DFT results

W3Te5Se (Cm) / rVV10 (remark: doubtful) / effective mass of electrons: 0.73 m0